compound & symmetry & case & method & remark & result \\
\hline
CaMgAgAuCd & C222₁, #20 & - & DFT-r2SCAN & - & volume 22.8 Å³/atom \\
Zr₂AgCu & P4mm, #99 & - & EAM (force field) & - & bulk modulus 103 GPa \\
VSn₂S₃Se₃ & R3, #146 & (0001) in-plane biaxial strain of +2.4% & r²SCAN+D3(BJ) & - & volume 23.6 Å³/atom \\
SrVZnF6 & P312 & - & MACE-MPA-0+D3(BJ) (machine-learned potential) & - & elastic constant C44 37.81 GPa; Poisson's ratio (Hill average) 0.342; longitudinal speed of sound in a polycrystal 5.186 km/s; transverse speed of sound in a polycrystal 2.542 km/s; elastic Debye temperature 345.7 K \\
RuPd₅ & P-62m, #189 & uniaxial [11-20] strain of +3% & MACE-MPA-0 (machine-learned potential) & - & energy relative to the unstrained cell 5.799 meV/atom; uniaxial stress, positive in tension 4.008 GPa \\
MgCd₂HgSeTe₃ & Cm, #8 & - & PET-OMat-S (machine-learned potential) & - & volume 34.4 Å³/atom \\
VNbWC₃ & I4mm, #107 & - & WC & - & density of states within about 0.2 eV of the Fermi level 0.478 states/eV per atom \\
VPt & P4/mmm & +2% uniaxial strain along [001] & DFT-r2SCAN & - & lowest optical phonon at the zone centre (negative if imaginary) 163.5 cm⁻¹ \\
NiAl₂ & Immm, #71 & - & DFT-HSE06 & - & density of states within about 0.2 eV of the Fermi level 0.205 states/eV per atom; mean Fermi velocity 9.724 10⁵ m/s \\
RuAl2 & Fddd & -1.5% uniaxial strain along [010] & DFT-HSE06 & - & lowest optical phonon at the zone centre (negative if imaginary) 132.8 cm⁻¹ \\
Rh3Al5 & P-6m2 & - & DFT-HSE06 & - & bulk modulus 130 GPa \\
SnSi₂ & I-4m2, #119 & - & DFT (LDA) & - & volume 24.1 Å³/atom \\
ordered SiSe₁.₅S₀.₅ & Fmm2, #42 & - & DFT-PBEsol & - & density 4.594 g/cm³; mean distance to the nearest neighbour 2.431 Å; lattice constant a 6.389 Å; lattice constant b 8.288 Å; lattice constant c 8.878 Å; mean distance from the Si site to its 8 nearest neighbours 2.857 Å \\
ordered Ta₀.₅Nb₀.₅Pt & C2/m, #12 & - & DFT-HSE06 & without LO-TO splitting & top optical phonon 232 cm-1 \\
Zn3Ir & I4/mmm & - & DFT (LDA) & - & density of states within about 0.2 eV of the Fermi level 0.307 states/eV per atom; mean Fermi velocity 6.714 10⁵ m/s \\
NbCr₂ & I4₁/amd, #141 & - & HSE12s & - & theoretical band gap 0.00 eV \\